Computed values

BEEF-vdW run on Mo2Ge3 (#12) finished: computed band gap = 0.00 eV
HSE06 run on Ni2AuCu8, (001) film, about 11 Å thick (on the ordered crystal's own axes), with Ag for the outermost Cu finished: computed band gap = 0.00 eV
r²SCAN+rVV10 run on (110) MgScHfFe surface (#99), 4.3 Å thick film finished: computed band gap = 0.00 eV
HSE06 run on Mg4S2SeTe (P4mm) finished: computed band gap = 1.82 eV
PBEsol run on Cd2HgS3 (P3m1), (11-20) surface, 6.2 Å film finished: computed band gap = 1.40 eV
BEEF-vdW run on AlP3, (10-11) film, about 10 Å thick, with Ge for the outermost Al finished: computed band gap = 0.00 eV
HISS run on SnTeS4 (Pmn21) finished: computed band gap = 1.44 eV
HSE06 run on BiF3 (#63) finished: computed band gap = 6.44 eV
HSE06 run on (101) Cs2SeF4Cl2 surface (#87), 5.8 Å thick film finished: computed band gap = 4.12 eV
WC run on (110) Au5In surface (#10), 5.7 Å thick film finished: computed band gap = 0.00 eV
r2SCAN run on (110) SrO2 surface (#71), 9.1 Å thick film finished: computed band gap = 2.87 eV
HSEsol run on (11-20) ordered YAs0.5Sb0.5 surface (#194), 10.4 Å thick film finished: computed band gap = 0.00 eV
PBEsol+DMFT run on (010) MnPt3Cu surface (#63), 9.2 Å thick film (remark: not the ground state) finished: computed band gap = 0.00 eV
TASK run on La3Ru2Cu4 (#12) finished: computed band gap = 0.00 eV
HSE06 run on Na4SiCN4 (#12) finished: computed band gap = 2.25 eV
HSEsol run on AuSn3Sb (P21/c) finished: computed band gap = 0.00 eV
HSEsol run on (11-20) Mn2IrN surface (#187), 4.0 Å thick film finished: computed band gap = 0.00 eV
GLLB-SC run on ordered Zn0.5Cd0.5S (#6) finished: computed band gap = 2.74 eV
HSE06 run on Cd4FeOSe4 (I-4), (100) surface, 4.5 Å film finished: computed band gap = 0.40 eV
HSE06 run on (110) Pd3Se surface (#82), 14.3 Å thick film finished: computed band gap = 0.00 eV
HSEsol run on In3P2As (C2), (100) surface, 6.3 Å film finished: computed band gap = 1.25 eV
HISS run on AgCu5 (Cmmm), (010) surface, 21.9 Å film finished: computed band gap = 0.00 eV
LDA run on Po2Bi2S (#166), two-dimensional (2D) nanosheet, 1L finished: computed band gap = 0.63 eV
r2SCAN run on Ca5Pd4Ag (P4/mmm), (110) surface, 5.0 Å film finished: computed band gap = 0.00 eV
HSE06 run on Li6AgPdGa4Al6 (#189) finished: computed band gap = 0.00 eV
HSE06 run on Ti2Au2AlTl (#115) finished: computed band gap = 0.77 eV
HSE06 run on Zr2NiP2 (P63/mmc), (10-10) surface, 9.7 Å film finished: computed band gap = 0.00 eV
HISS run on (001) CoNi2 surface (#71), 7.3 Å thick film finished: computed band gap = 0.00 eV
HSE06+D3 run on Hf3S3Se2Te (#146), two-dimensional (2D) nanosheet, 2-layer finished: computed band gap = 1.12 eV
r²SCAN+SOC run on (010) Sc2Ru3Al surface (#65), 6.6 Å thick film finished: computed band gap = 0.00 eV
r²SCAN+D4 run on (11-20) CsCaInBr6 surface (#149), 3.6 Å thick film finished: computed band gap = 3.25 eV
r2SCAN run on (100) VTe4 surface (#124), 6.4 Å thick film finished: computed band gap = 0.00 eV